DFT results

r2SCAN-D4//ωB97X-D3(BJ) predicts that the gas-phase abstraction Ta((CH3)3CN)(N(CH3)2)3 + OH → Ta(CH3C(CH2)(CH3)N)(N(CH3)2)3 + H2O (remark: the same calculation in ωB97M-V missed its lab check on transition metals' reaction enthalpies) has a H(products) − H(reactants) at 298 K of -70.6 kJ mol⁻¹.